Calculated properties

Calculations on Sc2AlGaO6 (space group R3) with r²SCAN (remark: doubtful: it includes the strain energy of another functional's geometry) yield a mixing enthalpy with respect to R32 ScAlO3 and R32 ScGaO3 of -2.253 meV/atom.